Simulation summary

We ran GFN1-xTB (tight binding) on Sn2GeSi (space group R3m) (-1% uniaxial strain along [0001]) and found that its volume is 27.7 Å³/atom.

We ran SevenNet-0 (machine-learned potential) on ordered PbS0.5Se0.5 (space group R-3m, rhombohedral) and found that its volume is 28.6 Å³/atom.

We ran r²SCAN on MgSiN2 (space group R3m, rhombohedral) and found that its volume is 10.8 Å³/atom.

We ran PET-OMat-S (machine-learned potential) on Fe2CoPdNi4 (space group Pmmm) (-1.5% uniaxial strain along [010]) and found that its volume is 11.6 Å³/atom.

When Mg3CdHgSSe4 (space group Pm, monoclinic) (biaxial ε∥ = +1.2%, (001) plane) is calculated with PBEsol, the volume is 26.7 Å³/atom.

We ran PBE on CePd2P2 (space group I4/mmm, tetragonal) and found that its volume is 17.1 Å³/atom.

We ran PBEsol on LiAuH2O2 (space group Pm, monoclinic) and found that its volume is 10.1 Å³/atom.

When Hf4ZrN5 (space group Immm) is calculated with r²SCAN, the volume is 11.6 Å³/atom.

When Lu3CuS3Te2 (space group P-62m, hexagonal) is calculated with PBE, the volume is 36.4 Å³/atom.

When ZnSn3O4 (space group P4mm) is calculated with PBE+D3(BJ), the volume is 17.0 Å³/atom.

We ran PET-OMat-S (machine-learned potential) on MgFeO3 (space group R-3, rhombohedral) (+2% uniaxial deformation along [0001]) and found that its volume is 10.5 Å³/atom.

When CdZnTe2 (space group P3m1) is calculated with PBEsol, the volume is 31.1 Å³/atom.

When Ga3AlO6 (space group Cm) is calculated with PBE, the volume is 10.6 Å³/atom.

When InGa2N3 (space group C222) is calculated with PBEsol, the volume is 12.6 Å³/atom.

When GaAl11 (space group Amm2, orthorhombic) is calculated with PET-OMat-S (machine-learned potential), the volume is 16.6 Å³/atom.

When Ag2HgSiO4 (space group Pc, monoclinic) is calculated with SevenNet-l3i5 (machine-learned potential), the volume is 15.1 Å³/atom.